amorphous 1:3:6 indium-gallium-zinc oxide, O atom (bonded to 3 Zn; 2.99 Å from the defect) at interstitial H (charge +1; as a hydroxyl; nearest metals Zn at 2.2 Å, Zn at 2.4 Å, Zn at 2.4 Å, Ga at 2.6 Å and Zn at 2.8 Å) by HSE06 on r2SCAN geometries (remark: such values missed their lab check; a learned potential made the glass; includes a lasting rearrangement of the glass; the sign means little, as η is near 1) => C_Q (e²qQ/h) of ¹⁷O 2.99 MHz
scission of TiHF3* into TiF3* and H* on γ-TiAl(110) terminated by Al by harmonic transition-state theory on rev-vdW-DF2 (remark: this method missed its lab check on barriers; the saddle is mainly another motion than the bond's breaking) => log₁₀ of the forward rate constant kf (s⁻¹) at 200 °C 8.2, log₁₀ of the forward rate constant kf (s⁻¹) at 300 °C 9.1, log₁₀ of the forward rate constant kf (s⁻¹) at 400 °C 9.8, log10 of the backward rate constant in site⁻¹ s⁻¹ at 300 °C and unit coverages 9.3
pristine C54 TiSi2(001), O atom (bonded to Si and Ti of the surface; one of 2 alike) of reacted O3 (split into 3 × O (on Si and Ti)), coverage 0.64 × 10¹⁴ cm⁻² by PBEsol ΔSCF on r2SCAN+rVV10 geometries (remark: its lab check passed, but had no case like this; the thin slab distorts; the surface is metastable, as it has a lower form; other products may be lower) => binding energy Eb of the oxygen 1s level with respect to the Fermi energy after calibration to one experimental line 530.38 eV
Ir in Fm-3m, free-standing 0.77 nm thick (100) film, 4 atomic layers, with 6.7 Cl atoms/nm² adsorbed in an ordered layer on the top face by r2SCAN meta-GGA (remark: not checked against measurements) => chlorine adsorption energy ΔE_ads per adatom (referenced to ½ Cl2, negative if favorable, without zero-point correction) -2.18 eV
SiO2 on Si3N4, Si atom (bonded to 3 O at 1.65 Å; 1.3 Å from the defect's centre; 0.8 Å into the amorphous SiO2 from the interface) at an O vacancy (charge 0; 0.4 Å into the amorphous Si3N4 from the interface) in a stack by HSE06 ΔSCF (remark: atoms' shifts narrowly missed their lab check; one small model of the interface; the frozen core made Si's shifts 12% too large in test molecules; includes this model's interface dipole) => Si 2p BE shift (reference: mean peak position inside the amorphous Si3N4, defect absent) 0.70 eV
dissociative electron ionisation of isolated Si(CF3)2 (products: Si(CF3), CF3⁺, 2 e⁻) by B2GP-PLYP-D3(BJ)//ωB97X-D3(BJ) (remark: not checked against measurements) => minimum energy thermochemically required for the reaction at 0 K 11.93 eV
Cu (copper) in Fm-3m, No. 225, Al_Cu–Cl_Cu defect pair, 108-site supercell, 2.94 Å apart, on lattice sites 2.53 Å apart, sharing no host neighbours by r2SCAN meta-GGA => minimum Cl-Cu distance 2.36 Å, Cl off-site displacement 0.32 Å
amorphous In-Ga-Zn oxide (In:Ga:Zn = 1:1:4), Zn atom (bonded to 4 O at 1.87 to 2.13 Å) (the lower in coupling of 2 such), defect-free, quenched sample 2 by r2SCAN with semicore states (remark: such values missed their lab check; a learned potential made the glass) => ⁶⁷Zn quadrupole coupling C_Q (eQV_zz/h) -32.0 MHz
Si-N cleavage reaction in the SiN_x wet etch by aqueous HF (model cluster Si(NH2)3-NHSiH3), 3 extra explicit H2O, [etchant] = 1 M, associative pathway by DLPNO-CCSD(T)/CBS//B3LYP-D4 plus ωB97M-V/SMD solvation (remark: this method missed its lab check; probably overstates the barrier, as another protonated group would leave first; ωB97M-V's Si-N barriers are far below those from measured etch rates) => Δ‡G at 25 °C (greatest increase from the reactants or any preceding local minimum) 66.0 kJ mol⁻¹, decadic logarithm of the Eyring–Polanyi rate per bond in s⁻¹ at 25 °C with etchant at 1 mol dm⁻³ 1.2
*MoCl5 + *Al → *MoCl4 + *AlCl on Mo(111) by RPBE//rev-vdW-DF2 (remark: this method puts whole depositions too far uphill) => reaction energy with each species adsorbed separately -0.47 eV
Pt (platinum) in Fm-3m, No. 225, free-standing [100] NW (diameter 0.86 nm), 15 atoms per period by r2SCAN on rescaled PBEsol geometries (remark: not checked against measurements) => energy per atom relative to the bulk crystal at 0 K 0.999 eV per atom, excess energy per unit nominal surface area at 0 K 2.25 J m⁻²
bare Si(100), with buckled dimers (p(2×2)) versus amorphous Al2O3 with 7.2 OH per nm², initial uptake of SnCl4 with no inhibitor, precursor at 10 Pa by transition-state theory on HSE06-D3(BJ)//r2SCAN+rVV10 (no better than guessing on published processes) (remark: r2SCAN+rVV10 missed its lab check on sticking probabilities; first steps on ideal surfaces, not a film's selectivity; one patch of a glass that a learned potential made; the slab has a lower form; this approach missed its lab check on selectivity; uptake on bare Si may be too high) => log10 uptake rate ratio (bare Si to Al2O3) at 250 °C 0.0, log10 uptake rate ratio (bare Si to Al2O3) at 400 °C 0.0, log10 uptake rate ratio (bare Si to Al2O3) at 550 °C 0.3
c-boron nitride, Ga_B defect, electrically neutral by HSE06 (partly with r2SCAN force constants) + T-matrix and Boltzmann transport (remark: the same calculation in r2SCAN missed its lab check) => κ_lat(300 K) at a defect concentration of 1×10¹⁷ cm⁻³ 900 W m⁻¹ K⁻¹, κL at 300 K with 1 × 10¹⁸ defects/cm³ 864 W m⁻¹ K⁻¹, lattice thermal conductivity at 300 K for a defect concentration of 1 × 10¹⁹ cm⁻³ 708 W m⁻¹ K⁻¹, phononic thermal conductivity at 300 K with 1 × 10²⁰ defects per cubic centimeter 374 W m⁻¹ K⁻¹, phonon thermal conductivity at 300 K and a defect density of 1 × 10²¹ cm⁻³ 117 W m⁻¹ K⁻¹
lanthanum-doped wurtzite Al0.67Sc0.33N (8.33% of cation sites), (0001) epitaxial film, -1% biaxial strain, alloy modeled by one Al28Sc16La4N48 SQS, polarization reversal of 48 formula units along the lowest path found without constraints by r2SCAN+rVV10 => saddle-point volume per cation site 24.74 Å^3, axial ratio c/a at the transition state 1.596, calculated band-gap energy (at the transition state) 2.72 eV
gaseous GeCp2⁻, doublet, rearranged, anion of: bis(cyclopentadienyl)germanium by ωB97X-D3(BJ) => minimum Ge-C distance 2.149 Å
substitutional N at the O site in a-InGaZnO with In:Ga:Zn = 2:1:1, O site with Ga–O = 1.79 Å, Zn–O = 1.93 Å and In–O = 2.08 Å before defect formation by DD-PBE0 (remark: a learned potential made the glass; not checked against measurements, and a related check on crystals missed; a single hole may be bound too weakly; one site in one model) => effective U parameter (correlation energy) 0.58 eV
gas-phase electron-impact dissociative ionization e + ZrF(OH)3 → Zr(OH)3⁺ + F + 2e by PBE0-D3(BJ)//ωB97X-D3(BJ) (remark: not checked against measurements) => minimum energy thermochemically required for the reaction at 0 K 12.87 eV
trivalent Ge center back-bonded to two Ge atoms and one O atom near the Ge(001)/Al2O3 interface, 0.3 Å into the Ge from interface 2, the lower (001) face of Ge against Al2O3, total charge 0, reaction: Ge• + HF → Ge-F + H by LC-ωPBE (remark: one path at one site in one model; the released atom ends up bonded, not free; not checked against measurements) => backward barrier 0.12 eV
Hf0.5Zr0.5O2 in the tetragonal P42/nmc structure with Sc replacing 12.5% of the cations, charge-balanced by vacancies on 3.12% of the O sites, in-plane cell vectors of the polar phase's (001) plane scaled by -2% biaxial strain, own orientation of lowest energy, one special quasi-random Hf14Zr14Sc4O62 cell by DFT-LDA (remark: not checked against measurements) => pseudocubic lattice parameter, shortest axis 4.906 Å, intermediate pseudocubic lattice constant 5.039 Å, longest pseudocubic lattice parameter 5.082 Å
SrPdGa3 in Cmcm, No. 63, at the r2SCAN equilibrium geometry, lattice constants ordered c < a < b by HSE06 hybrid DFT => average carrier speed at the Fermi level 8.09 ×10⁵ m/s
gas-phase reaction SiMe3(NEt2) + H2O → SiMe3(OH) + HNEt2 by CCSD(T)//PBE0-D3(BJ) (remark: not checked against measurements; the barrier from the reactants' complex may be much higher) => one-step activation enthalpy at 298 K relative to the separated reactants 86.9 kJ mol⁻¹
gaseous AuCl(C2H4), name: chloro(ethylene)gold by ωB97M-V//ωB97X-D3(BJ) => positive-ion energy change on relaxing from the neutral's geometry -0.03 eV, anion relaxation energy (E_relaxed − E_neutral geometry) -0.61 eV
an extra Pb atom in amorphous Si3N4, charge 0, mean over cells' lowest sites by r2SCAN+rVV10 on r2SCAN geometries (remark: not checked against measurements; a learned potential made the glass; the guest binds to a flaw of the glass in some cells) => dissolution energy relative to bulk Pb 1.39 eV, dissolution energy with respect to a free Pb atom -1.71 eV
(2×1)-reconstructed Si(100) with one H on every dimer atom after H→F exchange of 1.7 per nm², A = 1.18 nm² per surface cell by RPBE//r2SCAN+rVV10 (remark: r2SCAN+rVV10 missed its lab check on level shifts) => ΔV_vac relative to the unmodified surface, referenced to the bulk-like potential in the slab interior 0.36 eV